Calculated properties

Ba3Fe2O5 (space group Immm) was studied in r2SCAN+U, where its volume per atom equals 17 Å³ per atom.

Tl2Pb2Se3 (space group #166) (no spin) was studied in r2SCAN+rVV10, where its shear modulus equals 20 GPa and its elastic modulus (E) equals 50 GPa.